Calculations on the (31-41) twin boundary in hcp Hf with RPBE (remark: the same calculation in r2SCAN missed its lab check) yield a γGB of 0.765 J/m2.